Calculated properties

a-MoO3 surface (4.1 OH nm⁻²) representing the native oxide of molybdenum, reaction O-H* + Ru(tmm)(CO)3 → O-Ru(CO)3(tmm·H)* (Ru(tmm)(CO)3 = tricarbonyl(trimethylenemethane)ruthenium) at a full inhibitor layer of 3-hexyne (bound by hexyne + H* → C6H11*; 2.7 per nm²), in-plane cell area 1.46 nm², pressure of the gas 10 Pa | transition-state theory on rev-vdW-DF2//r2SCAN+rVV10 (remark: not checked against measurements; a structure isn't fully relaxed; from a constrained structure, not a true saddle; one patch of a glass that a learned potential made; the product can fall back, so it assumes a further step that takes 1 s; with estimated vibrations) | lg(r_net / s⁻¹) per site, competing pathways excluded, T = 150 °C: -21.9 | lg(r_net / s⁻¹) per site, competing pathways excluded, T = 250 °C: -20.2 | lg(r_net / s⁻¹) per site, competing pathways excluded, T = 350 °C: -19.1
Al(N(CH3)2)Cp adsorbed on Al-terminated RuAl(100) | rev-vdW-DF2 | q_Bader(ads): 0.14 e | change in work function due to adsorption of one adsorbate per 1.07 nm²: -0.42 eV | upper end of the adsorbate's harmonic vibrational spectrum: 3135 cm^-1
gas-phase reaction IrI3 + H2 → IrHI2 + HI | ωB97M-V//PBE0-D3(BJ) (remark: not checked against measurements; a ground state's spin is unsure) | reaction enthalpy at 298 K: 16.5 kJ/mol | reaction Gibbs energy, Δ_rG, at T = 298 K and p = 1 bar: 8 kJ/mol | reaction Gibbs energy, Δ_rG, at T = 500 K and p = 1 bar: 2 kJ/mol | reaction Gibbs energy, Δ_rG, at T = 700 K and p = 1 bar: -4 kJ/mol
Ni1 Si2, {100}-microfaceted close-packed step (A step) on the (111) surface, CaF₂ structure, non-reconstructed, from vicinal (112) with monolayer steps separated by 8.8 Å terraces, complete Si–Ni–Si sandwich on top, step-edge termination with the third lowest PBEsol energy midway between the Si-rich and Ni-rich limits, fewest neighbors on Ni (4), 1 fewer Si per edge repeat than bulk and terraces account for, evaluated for the Ni having 4 neighbors out to 2.80 Å | DFT (PBEsol) | outward displacement from the bulk position normal to the vicinal surface: -0.21 Å | average bond length change relative to bulk: -5.3 % | centroid of the occupied d-projected DOS with respect to E_F: -2.36 eV
amorphous indium gallium zinc oxide with an atomic ratio of In:Ga:Zn = 2:1:1, In atom (with a share of the trapped electrons; neighbours O at 2.11, 2.18, 2.26 and 2.40 Å; nearest metal In at 3.18 Å; 1.63 Å from the defect) at an O vacancy (charge 0; the missing O was bonded to 2 In and 1 Ga; nearest metals In at 1.6 Å, In at 1.8 Å, In at 2.7 Å, Ga at 2.8 Å and Ga at 3.4 Å) | DFT (r2SCAN) (remark: not checked against measurements; a learned potential made the glass; with the core hole its sign may differ) | In 1s BE shift (initial state only) vs. mean In BE of the defect-free film: 0.34 eV | change in the atom's initial-state In 1s binding energy on introducing the defect: 0.48 eV
amorphous In-Ga-Zn oxide (In:Ga:Zn = 2:2:1), O atom (bonded to 2 In, 1 Ga and 1 Zn; 2.89 Å from the defect) at interstitial H (charge -1; as H on metal; nearest metals Zn at 1.6 Å, In at 2.3 Å, In at 2.6 Å, Ga at 3.4 Å and In at 3.6 Å) | DFT (r2SCAN) (remark: not checked against measurements; a learned potential made the glass; usually not the lowest form at this charge; without the cell's charged background, about 0.2 eV higher per unit of positive charge; with the core hole its sign may differ) | O 1s BE shift (initial state only) vs. mean O BE of the defect-free film: 0.08 eV | change in the atom's initial-state O 1s binding energy on introducing the defect: -0.06 eV
amorphous indium gallium oxide with an atomic In:Ga ratio of 3:1, O atom (bonded to 1 In and 3 Ga at 1.90 to 2.50 Å), quenched structure 2, no defects | r2SCAN with semicore states (remark: such values missed their lab check; a learned potential made the glass) | ¹⁷O C_Q: 4.49 MHz
the aqueous reaction H2O + [PH(O)2F]⁻ → HF + [PH(O)2(OH)]⁻, undissociated molecules at 1 mol/L in pure water, no explicit solvent | PBE0-D3(BJ)/SMD//B3LYP-D4 (remark: checked against only a few measurements; the continuum hydrates HF too weakly) | Gibbs free energy change for the reaction at 25 °C: 28.6 kJ/mol
low-density a-InGaZnO4 (ρ = 4.75 g/cm³), O atom (bonded to 2 In, 1 Ga and 1 Zn at 1.85 to 2.48 Å), quenched structure 6, no defects | LAK on r2SCAN geometries (remark: such values missed their lab check; a learned potential made the glass) | ¹⁷O C_Q: 2.77 MHz
gas-phase dissociative ionization e⁻ + MoCl4(NCMe)2 → MoCl3(NCMe)2⁺ + Cl + 2 e⁻, NCMe: acetonitrile | PBE0-D3(BJ)//ωB97X-D3(BJ) (remark: not checked against measurements) | thermochemical onset at 0 K: 8.86 eV
α-cristobalite SiO2(101) with 4.9 Si-CH3 per nm², etch step (*O)3Si(CH3) + H2O(g) → (*O)2Si(CH3)(OH) + *OH (H2O breaking the Si-O back bond), 1.63 nm² cell | r2SCAN+rVV10 (remark: charges from the smooth valence density) | net charge of the gas-derived atoms at the transition state from Bader analysis: -0.09 e | total Bader charge of the gas-derived atoms in the adsorbed product state: -0.12 e
amorphous indium gallium zinc oxide with an atomic ratio of In:Ga:Zn = 3:1:2, O atom (neighbours Ga at 1.95 Å (which has 5 O), In at 2.05 Å (5 O), In at 2.15 Å (6 O), In at 2.35 Å (4 O); 2.9 Å from the defect) at an O vacancy (charge 0; the missing O was bonded to 3 In and 1 Zn; nearest metals Zn at 1.6 Å, In at 1.9 Å, In at 2.5 Å, In at 2.9 Å and In at 3.1 Å) | HSE06 on r2SCAN geometries (remark: such values missed their lab check; a learned potential made the glass; it may ionize in a larger cell) | ¹⁷O C_Q: 2.54 MHz | EFG asymmetry parameter η: 0.56